First-principles data

HSE12 gives HfZrN2O in #107 a calculated smallest direct gap of 3.561 eV.
HSE06 predicts that TaV2W3 in #38 has a calculated band gap of 0.0 eV.
r2SCAN+SOC predicts that Ti2CN in Pmmn has a volume of 10 Å³ per atom.
r²SCAN predicts that Mn2CdGe in #107 (remark: doubtful: the cells may be in different spin or electronic states, so their differences needn't come from the stated change; without LO-TO splitting) has a highest zone-center phonon of 382 cm⁻¹.